Task: estimate the PBEsol ΔSCF on r²SCAN+rVV10 geometries result for a C atom (in C10H18HfNO; bonded to H, O and 2 C) of the adsorbed product of the step O-Hf(C5H5)(NMe2)2* + iPrOH → O-Hf(C5H5)(NMe2)(OiPr)* + HNMe2 (earlier: HfCp(NMe2)3 binds at O-H and loses NMe2 as HNMe2) on SiO₂(101) (α-cristobalite, single SiOH: 4.9 nm⁻²) (surface concentration Γ = 0.61 nm⁻²) (remark: not checked against measurements; the product may have lower forms).
Answer: core-level C 1s binding-energy shift (relative to C bonded to H, O and 2 C in gaseous iPrOH) -0.42 eV

Q: What does r2SCAN give for substitutional Cl at the O site in amorphous InGaZnO₄ (site average, EF at the conduction-band edge, referenced to ½Cl₂ and ½O₂) (remark: a learned potential made the glass; not checked against measurements; some of its traps are shallow in r2SCAN, and may ionise in a larger cell)?
A: The E_form, charge state -1 is 3.23 eV.

Task: estimate the r²SCAN+rVV10 result for a free-standing (011) slab of monoclinic (P21/c) HfO₂ with 8 cation layers (2 F in place of one O, substitution density 2 per 37 Å² on each surface) (remark: not checked against measurements; the k-mesh can miss a band edge).
Answer: mean IE of the two faces 9.77 eV, χ (mean of both faces) 5.08 eV and calculated E_gap (counting any surface states) 4.7 eV

Q: What does harmonic transition-state theory on RPBE//rev-vdW-DF2 give for the reaction HCOOH* → HCO* + OH* on Ru(0001) precovered with 1.3 PhEt per nm² (1.59 nm² cell, PhEt: ethylbenzene)?
A: The log10 of the forward rate constant in s⁻¹ at 200 °C is 6.9, the log10 of the forward rate constant in s⁻¹ at 300 °C is 7.8 and the log10 of the forward rate constant in s⁻¹ at 400 °C is 8.5.

Task: estimate the r²SCAN molecular dynamics result for the Si PKA in silicon (space group Fd3̄m) (struck atom bonded to 4 Si, 144 atoms per cell, 0 K, momentum transfer along [-1 0.19 0], 47° off the direction to a bonded atom, Si lying 4.3 Å downrange at a lateral offset of 1.5 Å) (remark: not checked against measurements; may be too low, as the damage wasn't relaxed).
Answer: threshold displacement energy for any permanent damage 21.6 eV and TDE for Frenkel pair production (PKA or any other atom) 21.6 eV